Simulation summary

At the HSE06 on r2SCAN geometries level, an O atom (bonded to 1 In, 1 Ga and 1 Zn; 2.38 Å from the defect) at interstitial H (charge -1; as H on metal; nearest metals Ga at 1.6 Å, Ga at 2.2 Å, In at 2.2 Å, Ga at 2.8 Å and Zn at 3.0 Å) in amorphous phase of InGaZnO4 (270 K/ps quench) (remark: such values missed their lab check; a learned potential made the glass; usually not the lowest form at this charge) shows a quadrupole coupling C_Q of ¹⁷O of 5.95 MHz.
At the r2SCAN meta-GGA level, an O atom (bonded to 4 In; 3.17 Å from the defect) at an O vacancy (charge +2; the missing O was bonded to 3 In; nearest metals In at 2.1 Å, In at 2.3 Å, In at 2.5 Å, In at 2.9 Å and In at 3.4 Å) in amorphous indium gallium zinc oxide with an atomic ratio of In:Ga:Zn = 10:1:1 (remark: such values missed their lab check; a learned potential made the glass) shows a quadrupole coupling C_Q of ¹⁷O of 3.66 MHz and a field-gradient asymmetry η of 0.19.
According to r2SCAN with semicore states, an O atom (bonded to 4 In at 2.10 to 2.45 Å) in In-Ga-O in the amorphous phase (In:Ga at. ratio 3:1) (melt-quench model no. 2, without defects) (remark: such values missed their lab check; a learned potential made the glass) has a quadrupole coupling C_Q of ¹⁷O of 4.41 MHz.
At the HSE06 on r2SCAN geometries level, an O atom (bonded to 1 In, 1 Ga and 1 Zn; 2.96 Å from the defect) at an O vacancy (charge 0; the missing O was bonded to 1 In, 1 Ga and 1 Zn; nearest metals Zn at 1.5 Å, Ga at 1.7 Å, In at 2.1 Å, Ga at 2.9 Å and Zn at 3.5 Å) in amorphous In-Ga-Zn oxide (In:Ga:Zn = 2:1:1) (remark: such values missed their lab check; a learned potential made the glass) shows a quadrupole coupling C_Q of ¹⁷O of 4.26 MHz.
At the r2SCAN with semicore states level, an O atom (bonded to 2 In and 1 Ga at 1.91 to 2.10 Å) in amorphous In-Ga-Zn oxide (In:Ga:Zn = 3:1:2) (defect-free, quenched sample 4) (remark: such values missed their lab check; a learned potential made the glass) shows a quadrupole coupling C_Q of ¹⁷O of 5.08 MHz.
According to HSE06 on r2SCAN geometries, an O atom (bonded to 2 In and 1 Zn; 2.38 Å from the defect) at interstitial H (charge -1; as H on metal; nearest metals In at 1.8 Å, In at 2.2 Å, Zn at 2.4 Å, In at 2.5 Å and In at 3.1 Å) in amorphous indium gallium zinc oxide with an atomic ratio of In:Ga:Zn = 4:2:3 (remark: such values missed their lab check; a learned potential made the glass; usually not the lowest form at this charge) has a quadrupole coupling C_Q of ¹⁷O of 5.52 MHz.
According to HSE06 on r2SCAN geometries, an O atom (bonded to 1 In, 2 Ga and 1 Zn at 1.87 to 2.39 Å) in amorphous indium gallium zinc oxide with an atomic ratio of In:Ga:Zn = 2:2:1 (melt-quench model no. 6, without defects) (remark: such values missed their lab check; a learned potential made the glass) has a quadrupole coupling C_Q of ¹⁷O of 3.90 MHz.
According to r2SCAN with semicore states, an O atom (bonded to 2 Ga and 2 Zn at 1.87 to 2.11 Å) in amorphous indium gallium zinc oxide with an atomic ratio of In:Ga:Zn = 1:3:2 (melt-quench model no. 5, without defects) (remark: such values missed their lab check; a learned potential made the glass) has a quadrupole coupling C_Q of ¹⁷O of -2.75 MHz.